Calculated properties

a freestanding (111)-oriented monoclinic Hf0.5Zr0.5O2 (P21/c) thin film with a thickness of 5 cation layers (alternating Hf and Zr planes, 2 H2O adsorbed per 49 Å² cell on each surface) was studied in r2SCAN on r2SCAN+rVV10 geometries (remark: not checked against measurements), where its relative energy (references: bulk monoclinic P21/c and free H2O, 0 K) equals 109.9 meV per cation.
a slab model of the tetragonal ZrO2 (110) surface (P42/nmc, free-standing, 6 cation layers) (indexed in a 3.6 × 3.6 × 5.2 Å basis, double-sided H2O adsorption, 4 per side per 26 Å² cell) was studied in one-shot HSE06 on r2SCAN+rVV10 orbitals and geometries (remark: not checked against measurements), where its relative energy (references: bulk monoclinic P21/c and free H2O, 0 K) equals -111.2 meV per cation and its bulk energy of the parent phase with respect to monoclinic P21/c bulk equals 96.6 meV per cation.